Simulation summary

aqueous cleavage of the Si-O bond of Si(C(CH3)3)(OH)2-OSiH3 (a cluster model of a low-k film or a silane's monolayer) by water (helped by H3PO4), 1 M etchant, 3 more waters treated explicitly, associative channel
functional: ωB97M-V/SMD//B3LYP-D4
remark: this method missed its lab check
Gibbs energy barrier at 25 °C (largest rise from the reactants or any minimum reached first): 115.0 kJ/mol
log10 of the Eyring rate per bond in s⁻¹ (25 °C, 1 mol/L of etchant): -7.4
log10 of the second-order Eyring rate constant per bond in L mol⁻¹ s⁻¹ (25 °C, dilute limit): -7.4

bilayer of PtSSe (Se-Pt-S from the bottom) on PtSSe (S-Pt-Se from the bottom) midway between AbC AcB and AbC BaC stacking, stacking sequence read from the bottom up, capital letters denote anions
functional: rev-vdW-DF2
remark: not checked against measurements; sensitive to the choice of valence shells
energy relative to AbC AcB stacking: 24.67 meV per unit cell
interlayer spacing between the facing atomic planes: 3.094 Å

diamond cubic Si in Fd-3m, Au on Si's site next to interstitial Li, net spin 1 μB at charge -1 and 0 μB at charge -2
functional: r2SCAN + one-dimensional multiphonon theory with HSE06 coupling
remark: one charge would lose its carrier to a band; from an extrapolated curve; such values missed their lab check badly, and real capture can be far faster
direct multiphonon capture cross-section at 300 K (electron capture at charge -1): 4.8e-19 cm²

zinc-blende ZnS in F-43m, Ag on Zn's site next to Al on Zn's site, in its lowest form at each charge
functional: DFT-HSE06
remark: not checked against measurements
lowest principal value of the elastic dipole (positive if it expands the crystal) (charge +1, Fermi level at the valence band top): 0.9 eV
middle principal value of the elastic dipole (positive if it expands the crystal) (charge +1, Fermi level at the valence band top): 5.2 eV
highest principal value of the elastic dipole (positive if it expands the crystal) (charge +1, Fermi level at the valence band top): 5.5 eV

Ni2Al3 in P-3m1, D513 structure, in tension along [2-1-10], other stresses relaxed
functional: DFT-PBEsol
true tensile stress (at 1% tensile strain): 2.20 GPa
true tensile stress (at 2.5% tensile strain): 5.37 GPa
true tensile stress (at 5% tensile strain): 10.3 GPa
true tensile stress (at 7.5% tensile strain): 14.6 GPa
true tensile stress (at 10% tensile strain): 18.2 GPa
true tensile stress (at 12.5% tensile strain): 21.0 GPa

boron replacing a dangling-bond silicon atom back-bonded to three silicon atoms close to the Si(001)–Al2O3 interface, 0.9 Å deep in Si, interface 1, top Al2O3/Si(001) interface
functional: DFT-HSE06
remark: one site in one model; this method missed its lab check
transition level above valence band of Si (0/-1): 0.84 eV

Ga-Zn-O in the amorphous phase (Ga:Zn at. ratio 2:1), Ga atom (neighbours O at 1.83, 1.85 and 1.95 Å; H at 1.52 Å; nearest metal Ga at 2.72 Å; 1.52 Å from the defect) at an O vacancy holding one H (charge -1; as H on metal; the missing O was bonded to 3 Ga; nearest metals Ga at 1.6 Å, Ga at 1.7 Å, Ga at 2.2 Å, Zn at 3.3 Å and Ga at 3.5 Å)
functional: LAK ΔSCF on r2SCAN geometries
remark: not checked against measurements; a learned potential made the glass; metals trap two of the electrons; without the cell's charged background, about 0.2 eV higher per unit of positive charge
core-level Ga 2p binding-energy shift (relative to its element's mean in the defect-free film): -0.52 eV

interstitial H near the interfaces of Hf0.5Zr0.5O2 on an interfacial SiO2 layer on Si(001), first SiO2/Hf0.5Zr0.5O2 interface (no. 2), 0.7 Å into the amorphous SiO2, 1 O bonding in the +1 charge state, 1 Si bonding in the -1 charge state
functional: DFT-HSE06
remark: one site in one model; includes a wider rearrangement of the stack; its depth differs with its charge; this method missed its lab check; includes rebonding
mass-weighted displacement ΔQ between the charge states (+1/-1): 13.5 amu^½ Å